Computed values

Al3Co4Ge (space group No. 166); r2SCAN; total magnetic moment per atom: 0.0 μB/atom
Ge4Ru5Zn (space group No. 123); r2SCAN; total magnetic moment per atom: 0.0 μB/atom
Al7In8O32ScZn8 (space group No. 42); r2SCANh; total magnetic moment per atom: 0.0 μB/atom
InMo3Se3 (space group No. 176); r2SCAN; total magnetic moment per atom: 0.0 μB/atom